Calculated properties

formula & space group & theory & hole mass (harmonic mean over directions) [m_e] \\
\hline
ordered Ga0.2Al0.8As & Imm2 & PBE & 0.213 \\